Q: What does HSE06@PBE give for a two-dimensional structure of ordered GeS$_{0.5}$Se$_{0.5}$ (P2$_{1}$/m, No. 11) (2-layer)?
A: The conduction band minimum below the vacuum level is 3.3 eV.

Task: estimate the LDA result for Al$_{5}$InAs$_{6}$ (P$\bar{3}$m1, No. 164).
Answer: formation energy -0.2 eV per atom

Q: What does PBEsol give for a neutral Ba-on-Sr antisite defect in TiSrBaO$_{4}$ (I4mm, No. 107) (supercell of 35 atoms)?
A: The mean outward NN displacement Δr around the defect is 0.049 Å and the largest host-atom relaxation distance is 0.077 Å.

Q: What does PBE give for Ge substituting for As in Li2Mg3As2S (P4/mmm) (1 in 8)?
A: The average DOS within approximately ±0.4 eV of the Fermi level is 0.213 states/eV per atom.

Q: What does PBEsol give for Al$_{2}$InP$_{2}$As (P3m1, No. 156) (remark: without LO-TO splitting)?
A: The highest optical phonon frequency at Γ is 417 cm-1.

Task: estimate the PBEsol result for a (11$\bar{2}$0)-oriented SnPdAuIn surface (P3m1, No. 156) (t$_{film}$ = 8.4 Å).
Answer: mean NN distance 2.689 Å, extent of the slab's atomic coordinates along the surface normal 6.390 Å and shortest nearest-neighbor distance 2.645 Å

Task: estimate the r2SCAN result for a sheet of TaAsBr (R3m) (4 layers).
Answer: average DOS within approximately ±0.2 eV of the Fermi level 0.954 states/eV per atom

Task: estimate the PET-OMAD-S+D3(BJ) (machine-learned potential) result for In$_{3}$PAsSb (Imm2, No. 44).
Answer: formation energy -0.1 eV per atom

Task: estimate the PBEsol result for a (0001)-oriented corundum V$_{2}$O$_{3}$ surface (R$\bar{3}$c, No. 167) (t$_{film}$ = 4.7 Å).
Answer: mean NN distance 1.816 Å, extent of the slab's atomic coordinates along the surface normal 3.639 Å and shortest nearest-neighbor distance 1.782 Å

Task: estimate the PBEsol result for O-site N in antiperovskite PbCa$_{3}$O (1 in every 7 substituted).
Answer: lattice parameter a 4.812 Å, mean dopant–neighbour distance over the 6 closest atoms 2.369 Å and relative variation of the volume per atom 0.502 %

Task: estimate the optB88-vdW result for WNbS$_{4}$ (P$\bar{6}$m2, No. 187) (remark: doubtful: the average over energy may be far from the value at the Fermi level itself, and can even change the other way).
Answer: average DOS within approximately ±0.4 eV of the Fermi level 0.370 states/eV per atom

Experimentally, bulk HgI2 (P42/nmc) has a band gap of 2.15 eV (298 K, direct).
Q: What does GLLB-SC give for a two-dimensional structure of alpha-HgI$_{2}$ (1-layer)?
A: The theoretical energy band gap is 3.3 eV.

Q: What does PBEsol give for a neutral Ge vacancy in NbGe2 (P3212) (27-atom cell)?
A: The average DOS within approximately ±0.4 eV of the Fermi level is 0.386 states/eV per atom.

Q: What does PBEsol give for Nb2SC MAX phase (P63/mmc)?
A: The average DOS within approximately ±0.2 eV of the Fermi level is 0.416 states/eV per atom.

Q: What does LDA give for a two-dimensional structure of WS$_{3}$ (P4/ncc, No. 130) (1-layer) (remark: doubtful: it includes the strain energy of another functional's geometry)?
A: The formation energy is -0.4 eV per atom.

Task: estimate the PET-OMat-S (machine-learned potential) result for Mo-site In in a sheet of ordered W$_{0.5}$Mo$_{0.5}$Te$_{2}$ (1 in every 6 substituted).
Answer: substitution energy E$_{sub}$ 1.7 eV